DFT results

a-InGaZnO₄ cooled at a rate of 3 × 10¹² K/s, O atom (bonded to 1 In, 1 Ga and 2 Zn; 3.91 Å from the defect) at interstitial H (charge -1; as H on metal; nearest metals Ga at 1.7 Å, Zn at 1.9 Å, Ga at 2.4 Å, Ga at 2.6 Å and Ga at 3.2 Å) / DFT-r2SCAN (remark: not checked against measurements; a learned potential made the glass; usually not the lowest form at this charge; without the cell's charged background, about 0.2 eV higher per unit of positive charge; with the core hole its sign may differ) / initial-state O 1s core-level shift (CLS) from the mean O binding energy in the defect-free film 0.21 eV / initial-state contribution to the O 1s binding energy shift, referenced to the same atom with no defect present -0.09 eV